DFT results

the gas-phase oxidative addition CoCp(CO) + H2 → CoH2Cp(CO)
functional: PW6B95-D3(BJ)//ωB97X-D3(BJ)
remark: the same calculation in ωB97M-V missed its lab check on activation energies
transition-state enthalpy at 298 K (relative to the separated reactants, singlet path, step 2 of 2): -2.3 kJ/mol

wurtzite ZnO with Li on 25% of the cation sites and Al on 25% of the cation sites, stress-free, one quasi-random Zn24Li12Al12O48 cell
functional: DFT-r2SCAN
remark: not checked against measurements
electromechanical coupling kt²: 10.4 %

a 2-atom Mg cluster on monolayer WSe2, lowest heaped or upright form
functional: r²SCAN+rVV10
remark: the heaped form may be barely stable, or a saddle
shortest Mg-Mg distance within the cluster: 3.21 Å
shortest distance to a surface Se atom: 2.88 Å
net Bader charge on the cluster: 0.76 e
net Hirshfeld spin moment on the cluster: 0.0 μB
adhesion energy against the free cluster frozen in this shape (positive if bound): 0.50 eV

dissociation of adsorbed CH<sub>3</sub>C(C)NCHC into adsorbed CH<sub>2</sub>C(C)NCHC and H on Ni(111)
functional: rev-vdW-DF2
remark: this method missed its lab check
activation barrier from the adsorbed reactant: 1.25 eV

bare Ru(0001) surface, tetrakis(dimethylamido)hafnium adsorbed on a full inhibitor layer of 1,3-dimethylimidazol-2-ylidene (bound by IMe → C5H7N2* + ½ H2; 3.8 per nm²), surface cell area 1.57 nm²
functional: r²SCAN+rVV10
shortest distance from the molecule's H to an inhibitor's H: 2.09 Å
height of the precursor's Hf above the undisturbed layer's top heavy atom: 3.7 Å
net Bader charge of the adsorbed molecule: -0.01 e

near-interfacial V_O in an amorphous HfO<sub>2</sub>/InGaZn<sub>4</sub>O<sub>7</sub> bilayer, both layers amorphous, site with 2 Hf and 1 Zn neighbors in amorphous HfO<sub>2</sub>, 1.0 Å away from interface 1, electron chemical potential at the a-InGaZn<sub>4</sub>O<sub>7</sub> VBM, with respect to O<sub>2</sub> molecules
functional: HISS
remark: one site in one model; not checked against measurements
formation energy (charge 0): 5.76 eV

B2 RuAl [Pm-3m]
functional: r²SCAN+rVV10//rev-vdW-DF2
remark: not checked against measurements
harmonic free energy of formation at 200 °C: -0.686 eV/atom
harmonic free energy of formation at 300 °C: -0.683 eV/atom
harmonic free energy of formation at 400 °C: -0.680 eV/atom

Ta(N(CH<sub>3</sub>)<sub>2</sub>)4(ad) → Ta(N(CH<sub>3</sub>)<sub>2</sub>)3(ad) + N(CH<sub>3</sub>)<sub>2</sub>(ad) on TaSi<sub>2</sub>(10-12) (Si-terminated)
functional: harmonic transition-state theory on optB88-vdW//rev-vdW-DF2
remark: the same calculation in rev-vdW-DF2 missed its lab check on barriers
log10 of the forward rate constant in s⁻¹ (200 °C): 7.1
log10 of the forward rate constant in s⁻¹ (300 °C): 8.1
log10 of the forward rate constant in s⁻¹ (400 °C): 8.8
log10 of the backward rate constant in s⁻¹ (300 °C, per site at unit coverages): -6.7

a-InGaZnO<sub>4</sub> model prepared by cooling at 270 K/ps, Ga atom (bonded to 4 O at 1.82 to 1.90 Å), defect-free, melt-quenched sample 8
functional: r²SCAN with semicore states
remark: such values missed their lab check; a learned potential made the glass
quadrupole coupling C_Q of ⁷¹Ga: -19.5 MHz

gas-phase reaction Al(CH3)ClF → Al(CH3)F + Cl
functional: optB88-vdW//PBE0-D3(BJ)
remark: not checked against measurements
reaction enthalpy at 298 K: 477.1 kJ/mol

β-Si<sub>3</sub>N<sub>4</sub>(0001) (NH<sub>2</sub>: 6.0 nm⁻², NH: 6.0 nm⁻²), band of the bend of NH bonded to two Si (mixed with the antisymmetric Si-N stretch of NH bonded to two Si; the higher in wavenumber of 2 such; one mode per cell) at the reacting site after the step N-H* + MoCl5 → N-MoCl4* + HCl, 1.5 nm² surface cell
functional: r²SCAN+rVV10
remark: the product may have lower forms
share of the named motion in the band: 79 %

gaseous GeMe3(SMe), name: (methanethiolato)trimethylgermane
functional: binary-encounter-Bethe (BEB) theory on Hartree-Fock orbitals with an ωB97M-V threshold
remark: not checked against measurements
total electron-impact ionization cross section at 10 eV: 0.395 Å²
total electron-impact ionization cross section at 12 eV: 1.20 Å²
total electron-impact ionization cross section at 15 eV: 3.02 Å²
total electron-impact ionization cross section at 20 eV: 7.45 Å²
total electron-impact ionization cross section at 30 eV: 13.5 Å²
total electron-impact ionization cross section at 50 eV: 18.2 Å²

tetragonal TiPt<sub>8</sub> [I4/mmm], structure optimized with r2SCAN
functional: DFT-HSE06
mean Fermi velocity: 6.61 ×10⁵ m/s

a 3-atom Ta cluster on bare TiC(100), unreacted with the surface
functional: DFT-PBEsol
remark: the same calculation in r2SCAN+rVV10 missed its lab check; rests on an intact structure that is metastable against reacting with the surface
energy of the heaped or upright form less the flat-lying form: 3.36 eV

hydrogen interstitial close to the amorphous ZrO<sub>2</sub>/amorphous Al<sub>2</sub>O<sub>3</sub> interface, 0.6 Å deep in the amorphous Al<sub>2</sub>O<sub>3</sub> measured from interface #1, number of bonds: 1 to O for charge +1 e, 1 to Al and 1 to Zr for charge -1 e
functional: DFT-HSE06
remark: one site in one model; shallow levels aren't counted
stable charge with the Fermi level at the VBM of amorphous ZrO2: 1 e
stable charge with the Fermi level at the CBM of amorphous ZrO2: -1 e

SiCl<sub>4</sub> on fluorinated anatase TiO<sub>2</sub>(101) (5.2 terminal and 5.2 bridging F per nm²), molecularly adsorbed at 0.86 per nm²
functional: RPA@PBEsol//r²SCAN+rVV10
remark: not checked against measurements
adsorption energy (negative if bound): -0.29 eV

gas-phase dissociative electron attachment e⁻ + MoOCl(OMe) → MoCl(OMe) + O⁻
functional: B2GP-PLYP-D3(BJ)//ωB97X-D3(BJ)
remark: not checked against measurements
thermochemical threshold energy at 0 K: 5.57 eV

amorphous multicomponent oxide with In, Ga and Zn cations in a mole ratio of 1:3:2, Ga atom (bonded to 4 O; 3.65 Å from the defect) at interstitial H (charge -1; as a hydroxyl; nearest metals Ga at 2.4 Å, In at 2.7 Å, In at 2.8 Å, Ga at 3.1 Å and Zn at 3.4 Å)
functional: LAK on r²SCAN geometries
remark: such values missed their lab check; a learned potential made the glass; metals trap two of the electrons, and in HSE06 such forms are almost never as stable as charge +1
quadrupole coupling C_Q of ⁷¹Ga: 14.5 MHz

gas-phase reaction Al(SiCl<sub>3</sub>)Cl<sub>2</sub>⁻ → Al(SiCl<sub>3</sub>)Cl⁻ + Cl
functional: ωB97M-V//ωB97X-D3(BJ)
remark: not checked against measurements
dissociation energy at 0 K: 3.92 eV

hydroxylated monoclinic HfO2(-111), with 2.3 terminal OH and 2.3 bridging OH per nm², band of the bend of OH bonded to Hf (one mode per cell) at the reacting site before the step O-H* + SiMe3Cl → O-SiMe3* + HCl, 1.3 nm² cell
functional: r²SCAN+rVV10
share of the named motion in the band: 78 %

silicon-doped InP (F-43m) with a dopant concentration of 6.1×10²⁰ atoms/cm³ (3.12% of the phosphorus replaced), neutral dopants in a periodic supercell, lattice constants fixed at the undoped r2SCAN+rVV10 values, without SOC
functional: LAK on r²SCAN geometries
remark: not checked against measurements
Fermi level below the valence band edge (undoped host with as many holes in jellium): 0.165 eV

perfect crystal of CsCl-type NiAl, stretched perpendicular to the (111) plane at 0 K, zero lateral and shear strain, smallest unit cell, which cannot slip, positive values tensile
functional: DFT-PBEsol
normal stress (at 18% strain): 26.8 GPa
normal stress (at 21% strain): 27.5 GPa
normal stress (at 24% strain): 27.9 GPa
normal stress (at 25.5% strain): 27.9 GPa
normal stress (at 26.25% strain): 27.9 GPa
normal stress (at 27% strain): 27.8 GPa

amorphous GaZnO_x (Ga/Zn = 1/1), O atom (bonded to 2 Ga and 2 Zn; 2.75 Å from the defect) at interstitial H (charge -1; as H on metal; nearest metals Zn at 1.6 Å, Ga at 2.6 Å, Zn at 2.6 Å, Zn at 3.0 Å and Ga at 3.1 Å)
functional: HSE06 on r²SCAN geometries
remark: such values missed their lab check; a learned potential made the glass; usually not the lowest form at this charge
quadrupole coupling C_Q of ¹⁷O: -3.73 MHz

the aqueous reaction CH3C(O)OOH + [SiH2(BH3)(SiH2OH)]⁻ → CH3COOH + [SiH2(BH3)(OSiH2OH)]⁻, undissociated molecules at 1 mol/L in pure water, no explicit solvent
functional: ωB97M-V/SMD//B3LYP-D4
remark: checked against only a few measurements
Gibbs energy of reaction at 25 °C: -537.1 kJ/mol
electronic energy of reaction: -549.9 kJ/mol